Computed values

BaCd2 in Imma, Rb substituting for Ba, 1 in 8 / vdW-DF3-opt1 / near-Fermi-level density of states (DOS, window half-width ≈ 0.4 eV) 0.762 states/eV per atom
PtAg2Cu3 in Cm, Au-for-Pt substitution, on 1 of 9 sublattice sites / r2SCAN+SOC / near-Fermi-level density of states (DOS, window half-width ≈ 0.4 eV) 0.318 states/eV per atom
Ca2Ir3RhP4 in C222, Te-for-P substitution (site 1 of 3), on 1 of 12 sublattice sites / DFT-LDA / near-Fermi-level density of states (DOS, window half-width ≈ 0.4 eV) 0.494 states/eV per atom
orthorhombic LaTiO3 in Pnma / rMS-RPBEl (remark: doubtful) / near-Fermi-level density of states (DOS, window half-width ≈ 0.4 eV) 0.481 states/eV per atom
Sr4In2N in I4_1/amd, P-for-N substitution, on 1 of 4 sublattice sites / r2SCAN+D3(BJ)-ATM / near-Fermi-level density of states (DOS, window half-width ≈ 0.4 eV) 0.465 states/eV per atom
CaHf3N4 in P63/mmc / optB88-vdW / near-Fermi-level density of states (DOS, window half-width ≈ 0.4 eV) 0.239 states/eV per atom
Ca2Zn3GaGe4 in C222, Cd-for-Zn substitution (4-fold site), on 1 of 9 sublattice sites / GGA-PBEsol (remark: doubtful: it relaxed to a cell whose proportions differ from the given one's by over 8%) / near-Fermi-level density of states (DOS, window half-width ≈ 0.4 eV) 0.244 states/eV per atom
ZnGeAs2 in P-4m2, Si-for-Ge substitution, on 1 of 8 sublattice sites / GGA-PBEsol / near-Fermi-level density of states (DOS, window half-width ≈ 0.4 eV) 0.078 states/eV per atom
rock-salt ZrC, Pb-for-Zr substitution, on 1 of 16 sublattice sites / r²SCAN / near-Fermi-level density of states (DOS, window half-width ≈ 0.4 eV) 0.189 states/eV per atom
Hf6GaBi2 in P-62m / HSE12s / near-Fermi-level density of states (DOS, window half-width ≈ 0.4 eV) 0.297 states/eV per atom
FeRh3Al2 in P4/mmm / r²SCAN / near-Fermi-level density of states (DOS, window half-width ≈ 0.4 eV) 0.401 states/eV per atom / electron spin polarization in an energy window around EF -46.15 % / maximum spin magnetic moment on a single atom 3.446 Bohr magnetons
Sr3MgP in Pm-3m / rSCAN / near-Fermi-level density of states (DOS, window half-width ≈ 0.4 eV) 0.830 states/eV per atom
BaSr2Ag6 in P6/mmm, Li-for-Ag substitution, on 1 of 18 sublattice sites / GGA-PBEsol / near-Fermi-level density of states (DOS, window half-width ≈ 0.4 eV) 0.420 states/eV per atom
ordered Hf1.5Zr0.5Fe2Cu in P1 / r²SCAN / near-Fermi-level density of states (DOS, window half-width ≈ 0.4 eV) 0.961 states/eV per atom / E_mix (ref. Zr2Fe2Cu and Hf2Fe2Cu, both C2/c) 0.620 meV/atom
Mg12PtIn3 in P4/mmm, neutral interstitial In, 32-atom supercell / r2SCAN-L / near-Fermi-level density of states (DOS, window half-width ≈ 0.4 eV) 0.395 states/eV per atom
IrNi2 in I4/mmm, Pt-for-Ir substitution, doped with 20% platinum / optB86b-vdW / near-Fermi-level density of states (DOS, window half-width ≈ 0.4 eV) 1.736 states/eV per atom
ordered CuSnP1.5Sb0.5 in C2 / GGA-PBEsol / near-Fermi-level density of states (DOS, window half-width ≈ 0.4 eV) 0.403 states/eV per atom
Zn25Cd2 in P1, middle dopant pair / r²SCAN / near-Fermi-level density of states (DOS, window half-width ≈ 0.4 eV) 0.201 states/eV per atom
VW3N4 in Pmm2, Bi-for-W substitution (site 1 of 3), on 1 of 12 sublattice sites / HSE / near-Fermi-level density of states (DOS, window half-width ≈ 0.4 eV) 0.379 states/eV per atom
Ru3IrCo3 in P3m1, Fe-for-Co substitution (site 6 of 6), doped with 16.7% iron / GGA-PBEsol / near-Fermi-level density of states (DOS, window half-width ≈ 0.4 eV) 1.135 states/eV per atom / electron spin polarization in an energy window around EF -7.40 % / cell spin magnetic moment 8.546 Bohr magnetons / maximum spin magnetic moment on a single atom 1.754 Bohr magnetons
B2 ScZn in Pm-3m / GGA-PBEsol / near-Fermi-level density of states (DOS, window half-width ≈ 0.4 eV) 0.862 states/eV per atom
Sc2RuZn4 in P4/nmm, Cd substituting for Zn, 1 in 16 / DFT-LDA / near-Fermi-level density of states (DOS, window half-width ≈ 0.4 eV) 0.315 states/eV per atom
ZrTa3Ir4Si4 in Pm / mBEEF / near-Fermi-level density of states (DOS, window half-width ≈ 0.4 eV) 0.400 states/eV per atom
In4Al2N5As in Cm, neutral As-on-In antisite (site 3 of 4), 36-atom cell / r2SCAN+rVV10 / near-Fermi-level density of states (DOS, window half-width ≈ 0.4 eV) 0.076 states/eV per atom
Ti4GaSn in P-6m2, Al-for-Ga substitution, on 1 of 6 sublattice sites / HSE / near-Fermi-level density of states (DOS, window half-width ≈ 0.4 eV) 0.554 states/eV per atom
Pt3Ni5 in Cmmm / r2SCAN+rVV10 / near-Fermi-level density of states (DOS, window half-width ≈ 0.4 eV) 1.101 states/eV per atom / electron spin polarization in an energy window around EF -66.69 % / maximum spin magnetic moment on a single atom 0.934 Bohr magnetons
Ta5Si3N in P6_3/mcm, vanadium-for-Ta substitution (17-fold site), doped with 5% vanadium / SCAN+rVV10 / near-Fermi-level density of states (DOS, window half-width ≈ 0.4 eV) 0.373 states/eV per atom
Ca2Ni4ZnP3 in C222 / r2SCAN+SOC / near-Fermi-level density of states (DOS, window half-width ≈ 0.4 eV) 0.513 states/eV per atom
Sc2S in P4/nmm / DFT-LDA / near-Fermi-level density of states (DOS, window half-width ≈ 0.4 eV) 0.830 states/eV per atom
LaScNi2Sn2 in P-3m1 / r²SCAN / near-Fermi-level density of states (DOS, window half-width ≈ 0.4 eV) 0.534 states/eV per atom
Ga2Al4N5As in Cm, O-for-N substitution (site 2 of 5), on 1 of 10 sublattice sites / DFT-LDA / near-Fermi-level density of states (DOS, window half-width ≈ 0.4 eV) 0.099 states/eV per atom
CoAg in P-3m1, Fe substituting for Co (3-fold site), 25% Fe / DFT-LDA / near-Fermi-level density of states (DOS, window half-width ≈ 0.4 eV) 1.083 states/eV per atom / electron spin polarization in an energy window around EF -64.79 % / cell spin magnetic moment 7.668 Bohr magnetons / maximum spin magnetic moment on a single atom 2.557 Bohr magnetons